Computed values

| Compound | Space group | Theory | Wavenumber of the lowest-lying optical phonon at the Brillouin zone centre (negative if imaginary) [cm^-1] |
|---|---|---|---|
| PdPtAgGa | I4/mmm | HISS | 82.77 |
| MgZn$_8$ | No. 139 | DFT-HSE06 | 61.84 |